{"compound": "LaC9", "space_group": "Amm2", "method": "r2SCAN+rVV10", "compression modulus [GPa]": 123}
{"compound": "Pb2Hf2Ge11O30", "space_group": "P-31m", "system": "(10-15) surface", "method": "r2SCAN+rVV10", "electron affinity at the semilocal level [eV]": 6.70, "ionization energy (IE) calculated with a semilocal XC functional [eV]": 8.20}